DFT results

crystal  symmetry  functional  remark  largest atomic moment [μB]  magnetisation [T]  lead of parallel spins over the best other order [meV per magnetic atom]
CrSbF10  P21/c  r2SCAN+U  the magnetic order is undecided  0.83  0.07  0.0